Simulation summary

| crystal | space group | system | functional | computed band-gap energy [eV] |
|---|---|---|---|---|
| In₂Ga₅P₅Sb₂ | R3m, #160 | - | HSE | 0.4 |
| Pd₇Ni₂Sn₂Sb | P3̄m1, #164 | pressure: 12 GPa | r²SCAN | 0.0 |
| Ga₅Al₃Se₅S₃ | P3m1, #156 | +1.5% axial strain along [11̄00] at fixed cross-section | r2SCAN+D3(BJ) | 1.3 |
| ZrTiSi | Pnma | - | vdW-DF-cx | 0.0 |
| C₂₀H₁₀N₂ | P1̄, #2 | - | r2SCAN+rVV10 | 1.0 |
| IrCo₅Ni | Cmmm, #65 | - | GGA-PBEsol | 0.0 |
| Mg₃MoN₃ | Cmcm, #63 | -0.8% (001) biaxial strain | r2SCAN-L | 0.0 |
| Ca₂PdRh₃Ge₂P₂ | C2, #5 | - | LDA | 0.0 |
| HgPbZn₂S₃Se | Cm, #8 | - | HSE | 2.0 |
| CsFeO6I | P312 | at 5 GPa | HSE | 3.2 |
| RuCo₃NiAg₃ | P1, #1 | P1 ordering, 43% unlike pairs | LDA | 0.0 |
| Ga₂AlBN₄ | Pm, #6 | - | HSE | 4.2 |